Calculated properties

Calculations on a nanosheet of SSe3W2 with r2SCAN yield a calculated smallest direct gap of 1.703 eV.